Simulation summary

| Formula | Case | Theory | Remark | ⁶⁷Zn NQCC (C_Q) [MHz] |
|---|---|---|---|---|
| a-InGaZnO4 (low density, 5.24 g/cc) | Zn atom (bonded to 3 O and 1 H; to 4 O without the defect; 1.76 Å from the defect) at an O vacancy holding one H (charge -1; as H on metal; the missing O was bonded to 1 In, 1 Ga and 1 Zn; nearest metals Ga at 1.8 Å, Zn at 2.1 Å, In at 2.3 Å, Zn at 2.9 Å and Zn at 3.2 Å) | HSE06 on r2SCAN geometries | such values missed their lab check; a learned potential made the glass; it may ionize in a larger cell; metals trap two of the electrons, and in HSE06 such forms are almost never as stable as charge +1 | 24.7 |